Compound & Symmetry & Case & Method & Result \\
\hline
Pt8Ag & I4/mmm & neutral Pt vacancy (next to 2 Ag and 8 Pt), 27-atom cell & HSE & DOS within ~0.4 eV of E$_F$ 0.764 states/eV per atom \\
orthorhombic Au1 P1 Sr1 & #47 & - & LAK & DOS within ~0.4 eV of E$_F$ 0.200 states/eV per atom \\
tetragonal Al5 Ir1 Rh4 & #123 & - & HSE & DOS within ~0.4 eV of E$_F$ 0.203 states/eV per atom \\
tetragonal Pd9 Te2 Ti1 & #123 & neutral titanium on the tellurium site, 24-site supercell & optB88-vdW & DOS within ~0.4 eV of E$_F$ 0.697 states/eV per atom \\
trigonal Ge4 Ni3 Pt1 Ru3 & #156 & neutral nickel monovacancy (site 3 of 3), 33-site supercell & HSE & DOS within ~0.4 eV of E$_F$ 0.485 states/eV per atom \\
orthorhombic S1 Sn1 Te1 & #26 & - & HSE06+D3(BJ) & DOS within ~0.4 eV of E$_F$ 0.108 states/eV per atom \\
tetragonal Re4 Si2 Y1 & #136 & lead replacing silicon, 1 of 8 replaced & GGA-PBEsol & DOS within ~0.4 eV of E$_F$ 0.484 states/eV per atom \\
cubic Co1 Ga1 Ge1 Ru1 & #216 & - & r2SCAN+rVV10 & DOS within ~0.4 eV of E$_F$ 0.458 states/eV per atom \\
trigonal Ge5 Si1 Sn6 & #156 & gallium replacing germanium (site 2 of 5), 1 of 15 replaced & LDA & DOS within ~0.4 eV of E$_F$ 0.129 states/eV per atom \\
orthorhombic Cu3 Ga2 Pd3 & #47 & - & GGA-PBEsol & DOS within ~0.4 eV of E$_F$ 0.296 states/eV per atom \\
tetragonal Ir3 La2 Pt1 Sn4 & #115 & - & HSE & DOS within ~0.4 eV of E$_F$ 0.514 states/eV per atom \\
CaNi2O5 & Pmmn & Pt substituting for Ni, 1 in 8 & vdW-DF-C09 & DOS within ~0.4 eV of E$_F$ 0.533 states/eV per atom; electron spin polarization in an energy window around E$_F$ -13.18 %; net μ$_{spin}$ per cell 5.402 μ_B; maximum site-projected spin moment 0.641 μ_B \\
tetragonal P1 W3 & #121 & - & r²SCAN & DOS within ~0.4 eV of E$_F$ 0.574 states/eV per atom \\
tetragonal Ag4 Ba1 La3 & #123 & neutral silver monovacancy, 32-site supercell & HSE & DOS within ~0.4 eV of E$_F$ 0.771 states/eV per atom \\
Au7In6Sb2 & P-3m1 & neutral Au vacancy (site 2 of 4), 45-atom cell & HSE & DOS within ~0.4 eV of E$_F$ 0.345 states/eV per atom \\
tetragonal Bi1 In9 Sn2 & #123 & - & MVS & DOS within ~0.4 eV of E$_F$ 0.477 states/eV per atom \\